Simulation summary

DFT-HSE06 predicts that Tl2HgBr4 (space group C2/m) has a calculated band gap of 2.77 eV.
r2SCAN+rVV10 gives triclinic C₇H₇N₅O₃ (space group P1̄) a nearest neighbours (H–O) of 0.98 Å, a nearest neighbours (H–N) of 1.03 Å, a nearest neighbours (C–H) of 1.08 Å, a nearest neighbours (C–O) of 1.23 Å and a nearest neighbours (C–N) of 1.31 Å.